DFT results

At the r²SCAN level, an O atom (bonded to 2 In and 1 Zn; 3.24 Å from the defect) at interstitial H (charge -1; as H on metal; nearest metals Ga at 1.6 Å, Zn at 2.9 Å, Ga at 3.2 Å, In at 3.2 Å and Ga at 3.3 Å) in glassy InGaZnO4 (remark: not checked against measurements; a learned potential made the glass; usually not the lowest form at this charge; without the cell's charged background, about 0.2 eV higher per unit of positive charge; with the core hole its sign may differ) shows an initial-state contribution to the O 1s binding energy shift from the average over O atoms in the defect-free film of -0.06 eV and a defect-induced initial-state shift in the O 1s binding energy of the same atom of 0.07 eV.